Calculated properties

Crystal, Symmetry, System, measured, Functional, Remark, Result
hexagonal Mg2Ni, -, -, -, DFT (r2SCAN), -, DOS near E_F (about ±0.4 eV) 0.470 states/eV per atom
ordered Si3.5Ge0.5C3, No. 160, at 4 GPa, -, DFT-LDA, -, DOS near E_F (about ±0.4 eV) 0.130 states/eV per atom
InB5N6, P-6m2, -, -, DFT-LDA, doubtful, DOS near E_F (about ±0.4 eV) 0.070 states/eV per atom
Sb10Te3, R-3m, "+3% biaxial strain in the (0001) plane, other dimensions held", -, DFT (PBEsol), -, DOS near E_F (about ±0.4 eV) 0.195 states/eV per atom; E_strain 18.89 meV per atom; average in-plane stress (tensile positive) 3.147 GPa
NbZr2TiSi8, No. 38, -, -, WC, -, DOS near E_F (about ±0.4 eV) 0.386 states/eV per atom
Ge2BiGa3S8, No. 21, -, -, RPBE, -, DOS near E_F (about ±0.4 eV) 0.180 states/eV per atom
TiRuO4, No. 113, "+1% biaxial strain in the (100) plane, other dimensions held", -, TPSS, -, DOS near E_F (about ±0.4 eV) 0.517 states/eV per atom
SnGeGaSb3Te8, No. 6, -, -, DFT (PBE), -, DOS near E_F (about ±0.4 eV) 0.389 states/eV per atom
TiMoSe4, No. 164, on the lattice of WMoSe4, -, optB86b-vdW, -, DOS near E_F (about ±0.4 eV) 0.318 states/eV per atom
carrollite (copper cobalt sulfide), -, at 1.5 GPa, -, SCAN, -, DOS near E_F (about ±0.4 eV) 0.404 states/eV per atom
VMn2Al, No. 123, -, "VMn2Al (L21, Fm-3m): ordered moment = 1.5 μB (for Mn, 298 K, neutron powder diffraction)", DFT (PBE), doubtful, DOS near E_F (about ±0.4 eV) 0.645 states/eV per atom; maximum site-projected spin moment 1.480 μ_B; relative energy E_rel (reference: Fm-3m ordering) 27.76 meV per atom
In6Sb5N, No. 157, -2.4% biaxial strain in the (0001) plane, -, DFT (PBEsol), -, DOS near E_F (about ±0.4 eV) 0.128 states/eV per atom; E_strain 11.96 meV per atom; average in-plane stress (tensile positive) -2.640 GPa